[harmonic transition-state theory on RPBE//rev-vdW-DF2] surface reaction Ru(CH2CHCH2)* + H* = Ru* + CH3CHCH2* on the (0001) facet of Ru (remark: the saddle is only one stage's, and another may be higher; DFT didn't follow the whole path): log10 of the forward rate constant in s⁻¹ at 200 °C, per site at unit coverages = -4.5, log10 of the forward rate constant in s⁻¹ at 300 °C, per site at unit coverages = -1.6, log10 of the forward rate constant in s⁻¹ at 400 °C, per site at unit coverages = 0.4, log10 of the backward rate constant in site⁻¹ s⁻¹ at 300 °C and unit coverages = 5.1
[harmonic transition-state theory on rev-vdW-DF2] loss of one I atom from adsorbed Al(CH3)I2 to the Mo(110) surface, leaving Al(CH3)I* and I* (remark: this method missed its lab check on barriers; a bond is so stretched that an adsorbate may be little more than its pieces; a pose with a barely broken bond is lower; the path may not begin at the reactant's pose): log10 of the forward rate constant in s⁻¹ at 200 °C = -21.6, log10 of the forward rate constant in s⁻¹ at 300 °C = -15.5, log10 of the forward rate constant in s⁻¹ at 400 °C = -11.3